First-principles data

formula & system & theory & Hirshfeld charge on the Mo in the first reactant [e] & H-N distance (reacting bond in the second reactant) [Å] & H-N Mayer bond order (reacting bond in the second reactant) \\
\hline
the gas-phase reaction MoO2(acac)2 + SiH3NHSiH3 → MoO(N(SiH3)2)(acac)2(OH) & second reactant: a molecular model of an imide bridge; surface modeled: silicon nitride; acac: acetylacetonate & ωB97X-D3(BJ) & 0.93 & 1.01 & 0.91 \\